PBEsol+D3(BJ) predicts that Cd2Zn2TeS3 [Cm] (remark: doubtful: it includes the strain energy of another functional's geometry) has a formation energy referenced to the P3m1 phases of CdZnTe2 and CdZnS2 of 36.66 meV/atom.